Simulation summary

## hexagonal close-packed osmium
PBEsol results
mean Fermi velocity: 7.996 10⁵ m/s

## TaSn [P-3m1]
r²SCAN+rVV10 results
mean Fermi velocity: 4.969 10⁵ m/s

## CoZnO2 [R-3m], started as R-3m
PBE results
remark: not the ground state
mean Fermi velocity: 1.198 10⁵ m/s
spin polarisation near the Fermi level: -99.83 %
largest spin moment on one atom: 2.565 μB
energy relative to the P3m1 structure: 110.2 meV/atom

## cubic YPdCd [F-43m]
r2SCAN results
mean Fermi velocity: 5.463 10⁵ m/s
shear modulus (Hill average): 19.17 GPa
Young's modulus (Hill average): 53.07 GPa
elastic constant C11: 118.3 GPa
elastic constant C12: 55.21 GPa
elastic constant C44: 13.57 GPa

## CsCeO2 [P4/mmm], -1% uniaxial strain along [001]
PBE results
mean Fermi velocity: 0.919 10⁵ m/s
largest spin moment on one atom: 0.471 μB
energy relative to the unstrained cell: 0.366 meV/atom
uniaxial stress, positive in tension: -0.305 GPa

## Heusler Co2FeIn [Fm-3m]
LDA results
mean Fermi velocity: 4.808 10⁵ m/s
largest spin moment on one atom: 2.739 μB

## rhombohedral copper indium disulfide (CuInS2) [R-3m]
revTPSS results
mean Fermi velocity: 3.492 10⁵ m/s

## B2 MgAg
LDA results
remark: doubtful
mean Fermi velocity: 12.64 10⁵ m/s